1. gas-phase TS for protolytic formation of AlHI2 from AlH(CH3)I and HI with release of CH4, singlet PES: ωB97X-D3(BJ) interatomic distance R(Al-C) of the cleaving bond 2.02 Å, Mayer bond index of the breaking Al···C bond 0.88, interatomic distance R(H-I) of the cleaving bond 1.76 Å, Mayer bond index of the breaking H···I bond 0.64, length of the developing aluminum–iodine bond 2.77 Å, Mayer bond order of the incipient Al···I bond 0.50
2. gas-phase TS for protolytic formation of Al(C2H5)Cl2 from Al(C2H5)2Cl and HCl with release of C2H6, singlet PES: ωB97X-D3(BJ) interatomic distance R(Al-C) of the cleaving bond 2.03 Å, Mayer bond index of the breaking Al···C bond 0.84, interatomic distance R(H-Cl) of the cleaving bond 1.41 Å, Mayer bond index of the breaking H···Cl bond 0.66, length of the developing aluminum–chlorine bond 2.46 Å, Mayer bond order of the incipient Al···Cl bond 0.47
3. transition state of the gas-phase ligand exchange PtH(MeCp)(CH3)2 + AlH3 → PtH2(MeCp)(CH3) + AlH2(CH3), elementary reaction 2 of 2 in the spin-singlet route: ωB97X-D3(BJ) Al-C internuclear distance for the bond formed in going from reactants to products 2.01 Å, Al-C Mayer bond order (bond formed by the reaction) 0.90
4. transition state of the gas-phase ligand exchange Rh(EtCp)(cod) + Al(CH3)3 → Rh(CH3)(cod) + Al(EtCp)(CH3)2, singlet path, step 1 of 2; cod: 1,5-cyclooctadiene: ωB97X-D3(BJ) Al-C internuclear distance for the bond formed in going from reactants to products 2.32 Å, Al-C Mayer bond order (bond formed by the reaction) 0.45
5. Al(CH3)2Cl + SiH2I2 → Al(CH3)ClI + SiH2ICH3 (gas-phase ligand exchange): ωB97X-D3(BJ) bond length r(Al–C) (reactant 1, reacting bond) 1.94 Å, Al-C Mayer BO (reacting bond, reactant 1) 1.10, Hirshfeld partial charge on the Al atom of the first reactant 0.58 e, R_Si–I (reacting bond in reactant 2) 2.41 Å, Mayer bond order of the reacting Si-I bond in the second reactant 1.18, Hirshfeld charge of the silicon atom in the second reactant 0.24 e
6. reactant complex of the gas-phase ligand exchange TiCpCl3 + Al(CH3)3 → Ti(CH3)Cl3 + Al(CH3)2Cp, calculated as a singlet: ωB97X-D3(BJ) Al-C internuclear distance for the bond formed in going from reactants to products 3.87 Å, Al-C Mayer bond order (bond formed by the reaction) 0.00
7. an intermediate of the gas-phase ligand exchange PtH(MeCp)(CH3)2 + AlH3 → PtH2(MeCp)(CH3) + AlH2(CH3), singlet, with both the old and the new bonds: ωB97X-D3(BJ) Al-C internuclear distance for the bond formed in going from reactants to products 2.21 Å, Al-C Mayer bond order (bond formed by the reaction) 0.48
8. the reactant complex of the gas-phase ligand exchange Ru(CH2CHCH2)2(cod) + Al(CH3)3 → Ru(CH2CHCH2)(CH3)(cod) + Al(CH2CHCH2)(CH3)2, singlet; cod: 1,5-cyclooctadiene: ωB97X-D3(BJ) Al-C internuclear distance for the bond formed in going from reactants to products 2.58 Å, Al-C Mayer bond order (bond formed by the reaction) 0.31
9. Ti(CH3)Cl3 + AlH(CH3)2 → TiHCl3 + Al(CH3)3 TS (ligand exchange, gas phase), elementary reaction 1 of 2 in the spin-singlet route: ωB97X-D3(BJ) Al-C internuclear distance for the bond formed in going from reactants to products 2.56 Å, Al-C Mayer bond order (bond formed by the reaction) 0.19
10. gas-phase Co(CH2CHCH2)(CO)3···Al(CH3)3 adduct formed prior to ligand exchange to Co(CH3)(CO)3 and Al(CH2CHCH2)(CH3)2, calculated as a singlet: ωB97X-D3(BJ) Al-C internuclear distance for the bond formed in going from reactants to products 3.13 Å, Al-C Mayer bond order (bond formed by the reaction) 0.03